Computed values

compound; space group; system; method; remark; result; experiment
CaSe; F-43m; -; DFT (r2SCAN); -; magnetic moment per atom 0.0 μ_B/atom; -
Fe₂Mn₃Se₆; P31m, trigonal; -; r2SCANh; -; "r²SCANh bandgap Eg 1.50 eV; offset of the lowest direct bandgap above the fundamental bandgap with the r2SCANh hybrid functional 0.09 eV"; -
Al₃Au₂CuSc₃; P6̄2m, hexagonal; -; DFT (r2SCAN); -; "ρ_calc 7.02 g cm⁻³; cohesive energy per atom 4.47 eV/atom; DOS at the Fermi level 0.31 per eV per atom"; -
half-Heusler SnNiU; -; -; DFT (r2SCAN); -; "largest atomic magnetic moment 1.94 Bohr magnetons; Js 0.00 T; abs((N_↑ − N_↓)/(N_↑ + N_↓)) at EF 0.0 %; energy of the lowest non-ferromagnetic order relative to the ferromagnetic state -28 meV per magnetic atom"; -
SnICl; Pnma, orthorhombic; -; optB86b-vdW; -; E_f -0.9 eV/atom; -
Ni₂MgLi₂O₅; Cm, monoclinic; -; r2SCAN+U; -; "ρ_calc 4.58 g cm⁻³; DOS at the Fermi level 0.069 per eV per atom"; -
BaPd2Zn3; Cmcm; -; DFT (r2SCAN); -; E_f -0.5 eV/atom; -
AlInSe₃; Cc, monoclinic; -; DFT (r2SCAN); -; E_f -0.8 eV/atom; -
CeThAsP; I41md; -; DFT (r2SCAN); the magnetic order is undecided; magnetic moment per atom 0.1 μ_B/atom; -
CrTiO4; Pmn21; -; r2SCAN+U; the magnetic order is undecided; "largest atomic magnetic moment 1.91 Bohr magnetons; Js 0.39 T; abs((N_↑ − N_↓)/(N_↑ + N_↓)) at EF 100 %; energy of the lowest non-ferromagnetic order relative to the ferromagnetic state 2 meV per magnetic atom"; -
PtK₂I₆; Fm3̄m, cubic; -; DFT-PBE; -; E_f -0.8 eV/atom; -
VO₂; Pbca, orthorhombic; -; DFT (r2SCAN); -; "ρ_calc 4.50 g cm⁻³; energy above the lowest-energy combination of other phases 6 meV per atom; cohesive energy per atom 6.06 eV/atom; DOS at the Fermi level 0.06 per eV per atom"; VO2 (P21/c): density = 4.65 g/cm³ (specific gravity), cohesive energy = 5.96 eV per atom (heats of formation)
NaZr2VSe4; R-3m; -; r2SCAN+rVV10; -; magnetic moment per atom 0.0 μ_B/atom; -
MnAs2O6; P-31m; -; r2SCAN+U; -; "largest atomic magnetic moment 4.34 Bohr magnetons; Js 0.00 T; energy of the lowest non-ferromagnetic order relative to the ferromagnetic state -4 meV per magnetic atom"; -
TlC₄N₃; P1̄, triclinic; -; DFT (r2SCAN); -; "ρ_calc 3.21 g cm⁻³; energy above the lowest-energy combination of other phases 391 meV per atom; cohesive energy per atom 5.48 eV/atom"; -
AgRbBr₂; R3̄m, rhombohedral; non-spin-polarized; r2SCAN+rVV10; -; volume 46 Å3/atom; -
Rb2UPoO6; Fm-3m; -; DFT (r2SCAN); -; E_f -2.3 eV/atom; -
FeAlIrO6; P312; -; r2SCAN+U; -; magnetic moment per atom 0.2 μ_B/atom; -
NiFe₁₂N₄; Im3̄, cubic; -; DFT (r2SCAN); -; "largest atomic magnetic moment 2.68 Bohr magnetons; Js 0.79 T; abs((N_↑ − N_↓)/(N_↑ + N_↓)) at EF 6 %; energy of the lowest non-ferromagnetic order relative to the ferromagnetic state -5 meV per magnetic atom"; -
SrRh2H6; Fd-3m; -; DFT (r2SCAN); -; calculated E_gap 0.0 eV; -
VLaO₃; R3̄c, rhombohedral; -; DFT-PBEsol; -; "largest atomic magnetic moment 1.13 Bohr magnetons; Js 0.00 T; abs((N_↑ − N_↓)/(N_↑ + N_↓)) at EF 0.0 %"; VLaO3 (distorted perovskite): ordered moment = 1.3 μB (for V, 4.2 K, neutron diffraction)
Cd3AsI3; Amm2; -; DFT (r2SCAN); -; volume 38 Å3/atom; -
defect chalcopyrite Al₂CdS₄; I4̄, tetragonal; -; r2SCAN+rVV10; -; "ρ_calc 3.13 g cm⁻³; energy above the lowest-energy combination of other phases -29 meV per atom; cohesive energy per atom 4.17 eV/atom"; density = 3.06 g/cm³ (thiogallate)
Ga₂NH₂F₅; C2, monoclinic; -; r2SCAN+rVV10; -; "ρ_calc 4.33 g cm⁻³; energy above the lowest-energy combination of other phases 14 meV per atom; cohesive energy per atom 4.14 eV/atom"; -